Q: What does HSE06 hybrid DFT give for the Y-H pair (Y_{Hf}–H_{i}) in HfO2 in #29 (charge -1, spin 1/2, about C1 symmetry, nucleus: O with 1 H at 1.53 Å, 2 Hf at 2.07 to 2.14 Å and 1 Y at 2.19 Å, 1.53 Å from the atom with the most spin) (remark: this charge is never the stable one; the electron may be partly the host's own)?
A: The ¹⁷O HFC principal value Aii (lowest in magnitude) is -83.5 MHz, the ¹⁷O principal hyperfine coupling constant (middle by magnitude) is -83.9 MHz, the ¹⁷O principal hyperfine coupling constant (largest in magnitude) is -216 MHz and the core contribution to the ¹⁷O Fermi contact term is 36.6 MHz.

Q: What does HSE06 hybrid DFT give for a Mo interstitial in alpha-Al2O3 in #167 (charge +1, spin 1/2, about Ci symmetry, nucleus: O with 4 Al at 1.87 to 2.11 Å and 1 Mo at 2.14 Å, 2.14 Å from the atom with the most spin, mean of 2 alike)?
A: The ¹⁷O HFC principal value Aii (lowest in magnitude) is 2.20 MHz, the ¹⁷O principal hyperfine coupling constant (middle by magnitude) is 2.64 MHz, the ¹⁷O principal hyperfine coupling constant (largest in magnitude) is -5.17 MHz and the core contribution to the ¹⁷O Fermi contact term is 1.22 MHz.